Relaxed structures from a DFT study of Au on Al's site in InAl3P4 (P-43m)

They can include metastable forms and reference structures, such as a clean host or a free molecule. Learned potentials proposed many of the starting structures, and made any amorphous part.

A periodic cell (Al17AuIn6P24), relaxed in r2SCAN:
48
Lattice="-5.5794 -5.5794 5.5794 -5.5794 5.5794 5.5794 -5.5794 0 -11.1589" pbc="T T T"
P -7.023 -1.398 -9.679
P -9.655 -1.435 -7.046
P -7.139 1.571 -6.947
Al -8.262 -2.78 -5.666
In -11.153 -5.5 -5.554
In -5.586 0.079 -5.61
Al -8.477 2.806 -5.493
P -9.602 -4.011 -4.211
P -6.993 -1.448 -4.156
P -9.756 1.389 -4.081
Au -11.162 -2.796 -2.791
Al -8.374 -0.072 -2.789
Al -2.792 -0.016 -2.789
Al -11.161 2.798 -2.79
Al -5.628 2.786 -2.809
P -12.563 1.389 -1.498
P -7.068 1.433 -1.469
P -9.716 4.178 -1.48
P -7.001 -4.108 -1.43
P -9.606 -1.567 -1.37
P -4.109 -1.469 -1.444
In -11.134 -0.081 -0.017
In -5.594 -0.011 -0.015
Al -8.391 2.804 -0.031
Al -8.29 -2.819 0.094
P -9.698 1.443 1.431
P -4.163 1.47 1.432
P -7.051 4.114 1.445
P -9.706 -4.125 1.481
P -12.663 -1.43 1.468
P -6.99 -1.447 1.503
Al -5.537 -2.792 2.808
Al -8.371 0.003 2.79
Al -13.946 0.085 2.793
Al -2.795 0.085 2.787
Al -11.137 2.788 2.782
Al -5.608 2.787 2.8
P -7.037 -4.124 4.1
P -9.751 -1.451 4.076
P -7.044 1.439 4.153
P -4.169 4.129 4.152
Al -8.453 -2.819 5.487
In -5.602 -0.083 5.595
In -11.145 -0.01 5.59
Al -8.35 2.804 5.614
P -7.138 -1.564 6.949
P -9.676 1.434 7.051
Al -8.368 -0.07 8.366

A periodic cell (Al17AuIn6P24, atomic moments summing to 1.1 μB), relaxed in r2SCAN:
48
Lattice="-5.5794 -5.5794 5.5794 -5.5794 5.5794 5.5794 -5.5794 0 -11.1589" pbc="T T T"
P -7.052 -1.439 -9.681
P -9.719 -1.477 -7.007
P -7.15 1.453 -7.017
Al -8.314 -2.785 -5.593
In -5.562 0.046 -5.637
Al -8.427 2.795 -5.564
In -11.176 -5.532 -5.525
In -11.176 -0.045 -5.534
P -6.995 -1.429 -4.153
P -9.589 -4.127 -4.137
P -9.725 1.442 -4.109
Au -11.162 -2.832 -2.795
Al -8.329 0.015 -2.814
Al -2.79 0.001 -2.789
Al -11.162 2.795 -2.79
P -6.996 -4.129 -1.46
P -9.602 -1.459 -1.468
P -4.12 -1.459 -1.461
P -12.596 1.442 -1.47
P -7.025 1.472 -1.466
P -9.688 4.137 -1.48
Al -8.321 -2.803 0
In -11.141 -0.045 -0.049
In -5.594 -0.009 -0.013
Al -8.37 2.799 -0.011
P -9.686 -4.12 1.439
P -12.6 -1.475 1.427
P -9.697 1.44 1.43
P -7.031 -1.451 1.468
P -4.168 1.449 1.462
P -7.039 4.123 1.461
Al -11.147 -2.793 2.769
Al -5.597 -2.792 2.81
Al -13.89 -0.011 2.782
Al -8.371 0.004 2.791
Al -2.849 -0.008 2.798
Al -11.142 2.79 2.766
Al -5.602 2.789 2.815
P -7.055 -4.117 4.143
P -9.71 -1.455 4.11
P -7.046 1.44 4.154
P -4.167 4.148 4.152
Al -8.421 -2.802 5.583
In -11.146 -0.009 5.588
Al -8.373 2.799 5.594
P -7.141 -1.453 7.046
P -9.72 1.472 7.047
Al -8.414 0.016 8.392

A periodic cell (Al17AuIn6P24, charge +2), relaxed in r2SCAN:
48
Lattice="-5.5794 -5.5794 5.5794 -5.5794 5.5794 5.5794 -5.5794 0 -11.1589" pbc="T T T"
P -7.054 -1.428 -9.658
P -9.716 -1.471 -6.997
P -7.189 1.51 -7.025
P -9.771 4.167 -6.964
In -5.516 0.083 -5.655
Al -8.27 -2.745 -5.617
In -11.216 -5.495 -5.487
In -11.17 -0.072 -5.509
Al -8.466 2.836 -5.516
P -6.966 -1.41 -4.173
P -9.552 -4.07 -4.103
P -9.742 1.434 -4.099
Al -8.298 0.03 -2.855
Au -11.16 -2.856 -2.774
Al -2.789 -0.012 -2.778
Al -11.159 2.809 -2.778
Al -5.565 2.776 -2.79
Al -14.017 0.03 -2.703
P -6.953 -4.129 -1.454
P -9.575 -1.501 -1.502
P -12.576 1.437 -1.455
P -7.035 1.459 -1.465
P -9.678 4.149 -1.48
P -4.109 -1.467 -1.45
In -11.141 -0.071 -0.053
Al -8.276 -2.851 0.019
In -5.598 -0.02 -0.016
Al -8.361 2.797 -0.009
P -12.596 -1.469 1.44
P -9.676 1.416 1.421
P -9.678 -4.108 1.452
P -7.029 -1.458 1.467
P -4.203 1.449 1.478
P -7.042 4.117 1.474
Al -5.595 -2.802 2.812
Al -13.847 -0.009 2.83
Al -8.368 -0.025 2.802
Al -2.883 -0.008 2.773
Al -11.112 2.789 2.759
Al -5.628 2.788 2.845
P -9.706 -1.464 4.134
P -7.06 -4.107 4.152
P -7.059 1.413 4.186
Al -8.457 -2.849 5.588
In -11.133 -0.022 5.613
Al -8.373 2.795 5.615
P -7.16 -1.495 7.105
P -9.704 1.461 7.069

A periodic cell (Al17AuIn6P24, charge +2, atomic moments summing to 1.1 μB), relaxed in r2SCAN:
48
Lattice="-5.5794 -5.5794 5.5794 -5.5794 5.5794 5.5794 -5.5794 0 -11.1589" pbc="T T T"
P -7.04 -1.427 -9.679
P -9.691 -1.449 -7.03
P -7.137 1.522 -6.996
Al -8.286 -2.748 -5.641
In -11.165 -0.05 -5.563
In -5.532 0.059 -5.616
Al -8.455 2.835 -5.517
P -9.612 -4.053 -4.155
P -6.994 -1.432 -4.161
P -9.739 1.419 -4.103
Au -11.164 -2.787 -2.786
Al -8.334 -0.009 -2.829
Al -2.79 -0.019 -2.792
Al -11.162 2.8 -2.79
Al -5.598 2.784 -2.8
Al -13.986 -0.012 -2.749
P -6.989 -4.111 -1.45
P -4.11 -1.468 -1.454
P -12.583 1.42 -1.474
P -7.05 1.451 -1.466
P -9.7 4.149 -1.481
P -9.599 -1.529 -1.428
In -11.15 -0.047 -0.018
In -5.596 -0.027 -0.028
Al -8.372 2.798 -0.017
Al -8.286 -2.842 0.068
P -9.683 1.433 1.426
P -4.176 1.467 1.448
P -9.696 -4.117 1.472
P -12.628 -1.445 1.451
P -7.011 -1.449 1.481
P -7.044 4.115 1.455
Al -5.564 -2.796 2.798
Al -13.909 0.025 2.822
Al -8.37 -0.01 2.79
Al -2.832 0.026 2.755
Al -11.128 2.788 2.764
Al -5.616 2.786 2.818
P -7.046 -4.117 4.107
P -9.728 -1.453 4.096
P -7.057 1.429 4.158
P -4.172 4.146 4.162
Al -8.453 -2.842 5.511
In -5.627 -5.519 5.61
In -11.144 -0.023 5.599
Al -8.368 2.793 5.601
P -7.143 -1.526 7.009
P -9.694 1.447 7.046

A periodic cell (Al17AuIn6P24, charge +4), relaxed in r2SCAN:
48
Lattice="-5.5794 -5.5794 5.5794 -5.5794 5.5794 5.5794 -5.5794 0 -11.1589" pbc="T T T"
P -7.052 -1.447 -9.681
P -7.164 1.505 -7.076
P -9.72 -1.47 -7.005
In -5.501 0.072 -5.652
Al -8.29 -2.729 -5.617
In -11.162 -0.05 -5.542
Al -8.45 2.848 -5.541
P -6.982 -1.405 -4.175
P -9.588 -4.066 -4.068
P -9.732 1.439 -4.116
Al -8.291 0.043 -2.863
Au -11.163 -2.78 -2.783
Al -2.788 -0.011 -2.794
Al -11.162 2.799 -2.79
P -6.972 -4.117 -1.466
P -9.566 -1.521 -1.508
P -4.104 -1.466 -1.47
P -12.594 1.441 -1.462
P -7.031 1.479 -1.465
P -9.69 4.128 -1.477
In -5.603 -0.047 -0.054
In -11.156 -0.047 -0.042
Al -8.361 2.792 -0.003
Al -8.269 -2.859 0.05
In -0.08 0.071 0.065
P -12.601 -1.466 1.425
P -9.672 1.418 1.417
P -9.69 -4.109 1.454
P -7.022 -1.444 1.468
P -4.19 1.465 1.466
P -7.048 4.116 1.469
Al -2.874 -0.04 2.737
Al -11.125 2.787 2.736
Al -11.152 -2.794 2.774
Al -5.59 -2.795 2.801
Al -13.865 -0.042 2.844
Al -8.369 -0.021 2.791
Al -5.625 2.789 2.843
P -7.053 -4.107 4.127
P -9.719 -1.448 4.107
P -7.066 1.415 4.169
P -4.183 4.17 4.177
Al -8.469 -2.852 5.528
In -11.135 -0.042 5.623
Al -8.378 2.786 5.586
P -9.712 1.475 7.047
P -7.173 -1.515 7.086
Al -8.45 0.037 8.442

A periodic cell (Al17AuIn6P24, charge -2), relaxed in r2SCAN:
48
Lattice="-5.5794 -5.5794 5.5794 -5.5794 5.5794 5.5794 -5.5794 0 -11.1589" pbc="T T T"
P -7.045 -1.433 -9.687
Al -8.387 0.005 -8.311
P -9.724 -1.471 -7.003
P -7.095 1.424 -7
Al -8.378 -2.83 -5.55
In -5.635 0.014 -5.586
Al -8.378 2.749 -5.589
P -9.661 -4.155 -4.141
P -7.049 -1.458 -4.095
P -9.722 1.459 -4.102
Au -11.166 -2.793 -2.782
Al -5.603 -2.775 -2.768
Al -2.798 0.021 -2.778
Al -11.169 2.788 -2.782
Al -8.385 0.005 -2.745
P -12.613 1.459 -1.458
P -9.714 4.143 -1.454
P -7.048 -4.12 -1.442
P -9.653 -1.42 -1.416
P -4.136 -1.437 -1.44
P -7.029 1.492 -1.448
Al -8.38 -2.743 0.005
In -16.699 0.013 0.023
In -11.135 -0.014 -0.02
In -5.599 0.018 0.018
Al -8.387 2.815 0.003
P -12.612 -1.468 1.441
P -9.706 -4.123 1.453
P -7.04 -1.437 1.495
P -9.722 1.49 1.473
P -4.133 1.46 1.462
P -7.041 4.145 1.459
Al -11.16 -2.776 2.771
Al -5.599 -2.777 2.828
Al -13.952 0.004 2.75
Al -8.379 0.042 2.801
Al -5.578 2.804 2.789
P -9.717 -1.439 4.105
P -7.034 1.489 4.129
P -4.127 4.119 4.114
P -7.052 -4.121 4.151
Al -8.376 -2.741 5.597
In -11.159 0.018 5.577
In -5.616 -0.013 5.616
Al -8.371 2.814 5.598
P -7.099 -1.415 7.013
P -9.73 1.49 7.047
Al -8.371 0.005 8.343

A periodic cell (Al17AuIn6P24, charge -1, atomic moments summing to 0.6 μB), relaxed in r2SCAN:
48
Lattice="-5.5794 -5.5794 5.5794 -5.5794 5.5794 5.5794 -5.5794 0 -11.1589" pbc="T T T"
P -7.027 -1.426 -9.693
Al -8.371 0.039 -8.352
P -9.676 -1.462 -7.036
P -7.113 1.486 -6.976
In -11.13 -5.542 -5.564
Al -8.307 -2.817 -5.621
In -5.601 0.038 -5.607
Al -8.427 2.764 -5.545
P -9.619 -4.096 -4.191
P -7.012 -1.462 -4.137
P -9.736 1.411 -4.093
Au -11.159 -2.795 -2.797
Al -8.371 -0.047 -2.773
Al -2.788 -0.009 -2.794
Al -11.159 2.785 -2.792
Al -5.603 2.785 -2.82
P -4.118 -1.462 -1.451
P -12.58 1.409 -1.491
P -7.043 1.453 -1.466
P -9.706 4.151 -1.476
P -7.017 -4.123 -1.442
P -9.621 -1.499 -1.394
Al -8.327 -2.79 0.044
In -11.13 -0.057 -0.025
In -5.592 -0.007 -0.006
Al -8.382 2.801 -0.02
P -12.636 -1.459 1.444
P -9.704 1.455 1.444
P -4.14 1.455 1.434
P -7.035 4.119 1.444
P -9.699 -4.133 1.46
P -7.006 -1.453 1.493
Al -5.558 -2.793 2.811
Al -13.942 0.038 2.764
Al -8.367 0.013 2.787
Al -11.153 2.787 2.786
Al -5.583 2.785 2.786
P -7.038 -4.133 4.114
P -9.73 -1.457 4.077
P -7.03 1.455 4.133
P -4.142 4.114 4.127
Al -8.409 -2.789 5.528
In -5.597 -0.058 5.593
In -11.143 -0.007 5.574
Al -8.354 2.8 5.595
P -7.115 -1.495 6.964
P -9.696 1.454 7.038
Al -8.366 -0.046 8.343

A periodic cell (Al17AuIn6P24, charge +1, atomic moments summing to 0.6 μB), relaxed in r2SCAN:
48
Lattice="-5.5794 -5.5794 5.5794 -5.5794 5.5794 5.5794 -5.5794 0 -11.1589" pbc="T T T"
P -7.042 -1.413 -9.673
P -9.688 -1.456 -7.03
P -7.174 1.537 -6.985
Al -8.264 -2.76 -5.65
In -5.548 0.082 -5.636
In -11.191 -5.497 -5.527
In -11.168 -0.073 -5.543
Al -8.476 2.825 -5.508
P -9.569 -4.045 -4.171
P -6.98 -1.427 -4.171
P -9.748 1.416 -4.092
Au -11.163 -2.858 -2.794
Al -8.335 -0.018 -2.827
Al -2.791 -0.013 -2.79
Al -11.16 2.807 -2.79
Al -5.595 2.781 -2.802
P -4.111 -1.466 -1.453
P -12.572 1.416 -1.487
P -7.054 1.45 -1.471
P -9.696 4.164 -1.487
P -6.977 -4.118 -1.449
P -9.601 -1.526 -1.444
Al -8.289 -2.833 0.042
In -11.147 -0.07 -0.039
In -5.599 -0.015 -0.023
Al -8.378 2.802 -0.023
P -9.691 1.427 1.419
P -4.188 1.459 1.449
P -9.691 -4.114 1.46
P -12.629 -1.452 1.45
P -7.016 -1.452 1.475
P -7.045 4.117 1.454
Al -5.569 -2.796 2.8
Al -13.894 0.036 2.805
Al -8.372 -0.01 2.791
Al -2.844 0.038 2.773
Al -11.125 2.79 2.764
Al -5.62 2.788 2.818
P -7.051 -4.113 4.12
P -9.724 -1.459 4.104
P -7.051 1.423 4.167
P -4.185 4.151 4.17
Al -8.452 -2.835 5.54
In -11.139 -0.014 5.596
Al -8.363 2.801 5.606
P -7.145 -1.521 7.024
P -9.69 1.45 7.052
Al -8.408 -0.017 8.408

A periodic cell (Al17AuIn6P24, charge +1, atomic moments summing to 1.7 μB), relaxed in r2SCAN:
48
Lattice="-5.5794 -5.5794 5.5794 -5.5794 5.5794 5.5794 -5.5794 0 -11.1589" pbc="T T T"
P -7.098 1.425 -7.003
Al -8.344 -2.764 -5.593
In -5.541 0.004 -5.592
Al -8.398 2.812 -5.564
P -9.648 -4.148 -4.149
P -7.019 -1.443 -4.134
P -9.718 1.453 -4.123
Au -11.162 -2.795 -2.785
Al -13.978 0.02 -2.758
Al -8.342 0.024 -2.822
Al -2.791 -0.006 -2.79
Al -11.162 2.794 -2.79
P -7.011 -4.127 -1.455
P -4.121 -1.458 -1.46
P -12.608 1.454 -1.454
P -7.031 1.462 -1.46
P -9.692 4.119 -1.467
P -9.638 -1.437 -1.439
Al -8.336 -2.818 0.016
In -11.159 -0.002 -0.003
In -5.588 -0.014 -0.014
In -0.038 0.005 0.009
Al -8.362 2.792 -0.002
P -12.604 -1.462 1.447
P -9.691 1.452 1.447
P -9.697 -4.121 1.456
P -7.035 -1.45 1.46
P -1.469 -1.455 1.467
P -4.153 1.453 1.456
P -7.038 4.125 1.459
Al -11.15 -2.792 2.788
Al -5.59 -2.794 2.79
Al -13.917 -0.013 2.81
Al -8.369 -0.001 2.789
Al -2.825 -0.012 2.77
Al -11.148 2.787 2.779
Al -5.598 2.789 2.8
P -7.045 -4.12 4.124
P -9.702 -1.452 4.118
P -4.138 -1.465 4.132
P -7.05 1.451 4.135
P -4.143 4.132 4.135
Al -8.404 -2.817 5.565
In -11.151 -0.014 5.588
In -5.579 -0.003 5.579
Al -8.379 2.791 5.584
P -7.1 -1.434 7.016
P -9.71 1.459 7.038

A periodic cell (Al17AuIn6P24, charge +3, atomic moments summing to 0.6 μB), relaxed in r2SCAN:
48
Lattice="-5.5794 -5.5794 5.5794 -5.5794 5.5794 5.5794 -5.5794 0 -11.1589" pbc="T T T"
In -5.654 0.076 -11.078
P -7.06 -1.438 -9.668
P -7.178 1.51 -7.051
P -9.723 -1.468 -6.998
In -5.513 0.078 -5.651
Al -8.286 -2.733 -5.612
In -11.172 -0.058 -5.524
Al -8.461 2.845 -5.527
P -6.978 -1.405 -4.171
P -9.579 -4.066 -4.081
P -9.741 1.439 -4.106
Al -8.298 0.04 -2.857
Au -11.168 -2.803 -2.78
Al -2.792 -0.009 -2.784
Al -11.165 2.807 -2.781
Al -5.571 2.782 -2.796
Al -14.03 0.038 -2.706
P -6.968 -4.121 -1.459
P -9.576 -1.507 -1.501
P -4.111 -1.464 -1.458
P -12.591 1.441 -1.454
P -7.036 1.472 -1.463
P -9.689 4.14 -1.476
Al -8.277 -2.853 0.036
In -11.153 -0.055 -0.044
In -5.604 -0.032 -0.033
Al -8.365 2.797 -0.004
P -12.603 -1.465 1.436
P -9.678 1.42 1.421
P -9.688 -4.107 1.454
P -7.03 -1.448 1.47
P -4.202 1.459 1.475
P -7.049 4.119 1.474
Al -5.598 -2.796 2.809
Al -13.862 -0.023 2.84
Al -8.373 -0.02 2.799
Al -2.883 -0.022 2.756
Al -11.123 2.79 2.75
Al -5.631 2.792 2.846
P -7.061 -4.105 4.143
P -9.717 -1.454 4.121
P -7.067 1.416 4.179
P -4.192 4.17 4.188
Al -8.469 -2.849 5.56
In -11.139 -0.029 5.619
Al -8.382 2.792 5.602
P -7.174 -1.502 7.098
P -9.714 1.47 7.06

A periodic cell (Al35AuIn12P48, atomic moments summing to 1.1 μB), relaxed in r2SCAN with forces of up to 0.16 eV/Å left:
96
Lattice="5.5794 11.1589 5.5794 5.5794 5.5794 -11.1589 -5.5794 11.1589 -5.5794" pbc="T T T"
Al -0.003 13.958 -13.945
P 4.122 12.598 -12.6
P 1.451 15.294 -12.61
In -0.009 11.177 -11.164
Al 2.788 13.95 -11.16
In -0.017 16.788 -11.197
In 5.59 5.632 -11.115
In 5.574 11.125 -11.114
Al 2.838 19.522 -11.141
P 4.019 9.697 -9.716
P 1.439 12.638 -9.706
P -1.466 15.302 -9.718
P 4.136 15.279 -9.713
P 1.461 18.196 -9.713
P 4.146 20.871 -9.691
P 7.043 23.784 -9.688
Au 5.584 8.4 -8.386
Al -2.79 11.166 -8.369
Al 2.752 11.166 -8.379
Al 5.584 13.938 -8.374
Al -0.005 13.972 -8.383
Al 2.793 16.731 -8.385
Al 8.376 16.731 -8.358
Al 5.58 19.527 -8.369
Al 2.789 22.314 -8.374
Al 8.364 22.309 -8.361
P 4.04 7.039 -7.053
P -1.451 12.626 -7.05
P 4.121 12.601 -7.054
P 1.431 9.712 -7.038
P 7.144 9.689 -7.019
P 1.462 15.285 -7.043
P 7.03 15.279 -7.033
P 4.108 18.2 -7.05
P 9.698 18.202 -7.024
P 1.452 20.865 -7.038
P 7.009 20.868 -7.043
P 4.106 23.789 -7.042
Al -2.789 8.373 -5.569
Al 2.76 8.38 -5.582
In 5.592 11.12 -5.632
In -0.008 11.171 -5.575
Al 2.794 13.937 -5.592
Al -2.756 13.962 -5.577
Al 8.371 13.951 -5.579
In 5.56 16.738 -5.594
In 0.021 16.755 -5.587
Al 2.79 19.536 -5.582
Al 8.323 19.528 -5.592
P 1.453 7.025 -4.117
P -1.435 9.688 -4.118
P 4.132 9.697 -4.147
P -4.024 12.609 -4.108
P 1.47 12.611 -4.125
P 7.033 12.601 -4.139
P -1.421 15.293 -4.128
P 4.117 15.275 -4.135
P 9.704 15.296 -4.125
P 1.469 18.206 -4.116
P 7.007 18.191 -4.131
P 4.122 20.873 -4.129
Al -0.002 2.792 -2.779
Al 2.785 5.576 -2.783
Al 0.007 8.35 -2.776
Al 5.583 8.37 -2.801
Al -2.749 11.144 -2.772
Al 2.795 11.139 -2.799
Al 0.02 13.948 -2.789
Al 5.566 13.932 -2.804
Al -2.746 16.738 -2.784
Al 2.791 16.731 -2.79
Al 8.33 16.728 -2.803
Al 0.018 19.547 -2.779
Al 5.564 19.529 -2.792
P 4.127 7.037 -1.466
P 1.469 9.686 -1.452
P -1.427 12.614 -1.451
P 4.11 12.61 -1.466
P 7.009 15.269 -1.462
P -1.436 18.216 -1.452
P 4.11 18.198 -1.458
P 1.453 4.121 -1.436
P 1.459 15.286 -1.447
P 1.462 20.888 -1.432
Al 2.8 8.357 0.007
In 0.027 11.156 0.003
In 5.576 11.163 -0.004
Al 2.791 13.946 0.004
Al 8.356 13.954 0
In 5.567 16.74 0
In 0.009 16.751 0.007
P 1.47 7.018 1.468
P 4.132 9.703 1.461
P 1.469 12.615 1.47
P 7.029 12.618 1.461
P 4.122 15.281 1.46

A periodic cell (Al35AuIn12P48, charge +2), relaxed in r2SCAN:
96
Lattice="5.5794 11.1589 5.5794 5.5794 5.5794 -11.1589 -5.5794 11.1589 -5.5794" pbc="T T T"
Al 2.792 11.166 -13.944
Al -0.006 13.973 -13.947
P 4.126 12.594 -12.576
P 1.459 15.304 -12.616
In -0.025 11.189 -11.166
Al 2.792 13.97 -11.153
In 0.011 16.81 -11.202
In 5.559 5.66 -11.112
In 5.6 11.135 -11.114
Al 2.874 19.504 -11.117
P 4.004 9.673 -9.703
P 1.431 12.647 -9.714
P 7.049 12.606 -9.678
P -1.468 15.327 -9.734
P 4.136 15.289 -9.702
P 1.466 18.205 -9.702
P 4.15 20.888 -9.685
P 7.043 23.799 -9.683
Au 5.577 8.43 -8.386
Al -2.802 11.194 -8.368
Al 2.726 11.195 -8.36
Al 0.001 14.003 -8.385
Al 5.585 13.956 -8.368
Al 2.797 16.74 -8.371
Al 0.011 19.538 -8.37
Al 5.579 19.534 -8.369
Al 2.783 22.321 -8.371
P 4.045 7.075 -7.055
P 4.126 12.607 -7.054
P 7.002 20.896 -7.052
P 4.108 23.801 -7.051
P 7.154 9.647 -7.021
P 1.415 9.726 -7.038
P -1.452 12.643 -7.047
P 1.464 15.291 -7.032
P 7.033 15.295 -7.036
P 4.107 18.216 -7.047
P 9.693 18.226 -7.031
P 1.447 20.879 -7.035
Al -2.794 8.393 -5.558
Al 2.741 8.432 -5.569
In 5.574 11.121 -5.633
In -0.011 11.199 -5.565
Al 2.795 13.949 -5.584
Al -2.736 14.014 -5.592
Al 8.364 13.964 -5.589
In 5.546 16.742 -5.605
In 0.037 16.782 -5.583
Al 8.286 19.53 -5.62
Al 2.783 19.552 -5.582
P 7.037 12.598 -4.158
P 1.444 7.032 -4.135
P -1.43 9.701 -4.115
P 4.133 9.704 -4.133
P -4.028 12.649 -4.093
P 1.473 12.621 -4.121
P -1.402 15.303 -4.125
P 4.114 15.291 -4.131
P 9.697 15.309 -4.124
P 1.466 18.233 -4.103
P 6.984 18.212 -4.141
P 4.103 20.895 -4.126
Al -0.003 2.808 -2.792
Al 2.797 5.612 -2.794
Al 0.014 8.368 -2.763
Al 2.802 11.165 -2.789
Al 5.562 13.942 -2.821
Al 0.035 13.961 -2.779
Al -2.729 16.75 -2.803
Al 2.786 16.752 -2.788
Al 8.311 16.754 -2.837
Al 0.003 19.566 -2.771
Al 5.542 19.552 -2.796
Al -2.728 11.164 -2.749
P 1.459 4.137 -1.452
P 4.132 7.048 -1.457
P 1.479 9.698 -1.451
P 4.124 12.629 -1.458
P 7.011 15.29 -1.473
P 4.104 18.221 -1.456
P -1.399 12.615 -1.437
P 1.47 15.299 -1.445
P -1.438 18.213 -1.439
P 1.457 20.916 -1.414
Al 2.804 8.369 0.008
In 0.044 11.152 0.02
In 5.578 11.178 0
Al 2.796 13.959 0.005
Al 8.359 13.971 -0.018
In 0.02 16.758 0.011
In 5.554 16.753 -0.015
P 4.131 9.714 1.461
P 1.474 12.629 1.472
P 7.032 12.645 1.453
P 4.125 15.296 1.458
Al 2.796 11.163 2.794

A periodic cell (Al35AuIn12P48, charge -2), relaxed in r2SCAN:
96
Lattice="5.5794 11.1589 5.5794 5.5794 5.5794 -11.1589 -5.5794 11.1589 -5.5794" pbc="T T T"
Al 0.001 13.963 -13.948
Al 2.789 22.296 -13.909
P 4.111 12.622 -12.625
P 1.45 15.298 -12.615
P 4.111 18.19 -12.623
In 0.013 11.162 -11.163
Al 2.778 13.951 -11.173
In -0.053 16.766 -11.193
Al 2.781 19.561 -11.171
In 5.566 22.324 -11.159
Al 2.798 8.399 -11.143
In 5.531 11.128 -11.133
Al -2.79 13.942 -11.148
P 4.071 9.717 -9.725
P 1.453 12.629 -9.707
P 7.037 12.593 -9.7
P -1.459 15.27 -9.691
P 4.128 15.274 -9.709
P 1.455 18.186 -9.719
P 7.037 18.18 -9.69
P 4.135 20.86 -9.69
P 7.033 23.769 -9.699
Al 0.018 8.356 -8.372
Au 5.58 8.36 -8.373
Al 2.792 11.134 -8.41
Al -0.002 13.939 -8.387
Al 5.579 13.926 -8.371
Al 2.778 16.728 -8.386
Al 5.58 19.533 -8.369
Al 2.788 22.315 -8.37
Al 8.369 22.31 -8.367
Al 2.788 5.569 -8.321
P -1.437 12.608 -7.063
P 4.121 18.18 -7.051
P 4.056 7.011 -7.021
P 1.46 9.691 -7.033
P 7.089 9.718 -7.014
P 4.119 12.595 -7.043
P 1.454 15.27 -7.042
P 7.031 15.272 -7.032
P 9.699 18.183 -7.021
P 1.448 20.853 -7.036
P 7.025 20.855 -7.048
P 4.122 23.774 -7.038
In 0.008 5.583 -5.567
Al 2.789 8.316 -5.586
In -0.002 11.147 -5.593
In 5.624 11.129 -5.609
In -5.53 11.181 -5.552
Al -2.788 13.894 -5.569
Al 2.793 13.927 -5.591
Al 8.38 13.953 -5.563
In -0.006 16.724 -5.581
In 5.586 16.74 -5.571
Al 2.797 19.517 -5.59
P 1.451 7.021 -4.086
P -1.431 9.674 -4.133
P 4.126 9.694 -4.143
P -4.06 12.584 -4.144
P 1.46 12.604 -4.121
P 7.034 12.624 -4.109
P -1.455 15.275 -4.128
P 4.12 15.267 -4.127
P 9.708 15.297 -4.123
P 1.464 18.186 -4.131
P 7.046 18.18 -4.12
P 4.135 20.847 -4.135
Al -0.001 2.777 -2.765
Al 2.777 5.548 -2.775
Al -0.008 8.346 -2.785
Al 5.577 8.358 -2.81
Al 2.79 11.128 -2.8
Al -2.79 11.152 -2.836
Al -0.012 13.936 -2.793
Al 5.573 13.934 -2.781
Al 2.789 16.723 -2.791
Al 0.019 19.526 -2.789
Al 2.804 22.302 -2.793
P 4.12 7.029 -1.463
P 1.449 9.688 -1.452
P 4.101 12.606 -1.463
P 1.449 15.274 -1.452
P -1.446 18.219 -1.464
P 4.122 18.185 -1.464
P 1.469 20.848 -1.471
P 1.451 4.108 -1.43
P 7.006 15.252 -1.439
Al 2.78 8.348 0.006
In -0.009 11.165 -0.011
In 5.575 11.161 -0.003
Al 2.782 13.94 0.009
Al 2.793 19.519 -0.002
P 4.129 9.69 1.45
P 7.034 12.603 1.463
P 4.128 15.271 1.457
Al 2.802 11.146 2.803

A periodic cell (Al35AuIn12P48, charge -1, atomic moments summing to 0.6 μB), relaxed in r2SCAN:
96
Lattice="5.5794 11.1589 5.5794 5.5794 5.5794 -11.1589 -5.5794 11.1589 -5.5794" pbc="T T T"
Al 0.002 13.977 -13.948
Al 2.793 22.269 -13.929
P 4.107 12.624 -12.618
P 1.447 15.319 -12.616
In 0.007 11.175 -11.168
Al 2.776 13.958 -11.172
In -0.038 16.796 -11.189
In 5.578 22.33 -11.151
In 5.537 11.122 -11.144
Al 2.827 19.524 -11.121
P 4.052 9.669 -9.763
P 1.467 12.619 -9.707
P 7.034 12.575 -9.695
P -1.454 15.288 -9.708
P 4.132 15.267 -9.707
P 1.465 18.182 -9.694
P 7.042 18.185 -9.695
P 4.148 20.867 -9.681
Au 5.583 8.373 -8.374
Al 2.792 11.113 -8.4
Al 0.009 13.948 -8.396
Al 5.584 13.919 -8.369
Al 2.793 16.717 -8.371
Al 0.004 19.519 -8.37
Al 5.582 19.524 -8.368
Al 2.796 22.319 -8.365
Al 8.364 22.321 -8.371
Al 2.791 5.612 -8.343
P -1.433 12.614 -7.077
P 7.013 20.866 -7.059
P 4.041 7.075 -6.987
P 1.446 9.695 -7.03
P 7.121 9.655 -6.981
P 4.126 12.579 -7.049
P 1.465 15.261 -7.038
P 7.034 15.268 -7.031
P 4.12 18.186 -7.044
P 1.456 20.862 -7.034
P 4.12 23.793 -7.04
Al 2.786 2.798 -5.577
In 0.003 5.589 -5.573
Al -2.788 8.377 -5.583
In 5.614 11.109 -5.61
In -0.006 11.162 -5.591
Al -2.752 13.942 -5.615
Al 2.802 13.917 -5.587
Al 8.385 13.956 -5.565
In 0.013 16.732 -5.584
In 5.58 16.732 -5.578
Al 2.794 19.522 -5.585
Al 8.339 19.537 -5.609
Al 2.753 8.357 -5.545
P -4.033 12.654 -4.17
P 1.435 7.03 -4.083
P -1.451 9.706 -4.128
P 4.13 9.697 -4.124
P 1.464 12.6 -4.119
P 7.04 12.611 -4.123
P -1.432 15.274 -4.134
P 4.126 15.266 -4.128
P 9.711 15.319 -4.12
P 1.464 18.192 -4.121
P 7.029 18.193 -4.132
P 4.132 20.861 -4.142
Al 2.783 5.564 -2.785
Al -0.019 8.364 -2.78
Al 2.792 11.135 -2.786
Al -2.79 11.187 -2.813
Al 0.009 13.94 -2.788
Al 5.582 13.937 -2.787
Al 2.792 16.724 -2.791
Al 0.01 19.526 -2.78
Al 5.58 19.525 -2.795
Al 2.798 22.31 -2.8
P 1.45 4.12 -1.453
P 4.123 7.025 -1.459
P -1.445 12.614 -1.451
P 4.113 12.61 -1.46
P 7.024 15.283 -1.456
P -1.458 18.197 -1.461
P 4.118 18.192 -1.463
P 1.456 20.875 -1.455
P 1.455 9.681 -1.446
P 1.454 15.284 -1.446
In 0.03 0.062 0.029
Al 2.784 8.338 0.011
In 0.005 11.153 -0.001
In 5.574 11.157 0
Al 2.789 13.944 0.006
P 4.128 9.685 1.454
P 7.035 12.61 1.454
P 4.121 15.284 1.454
P 1.459 18.211 1.46
Al 2.795 11.139 2.792
Al 5.577 13.945 2.791
P 4.113 12.612 4.113
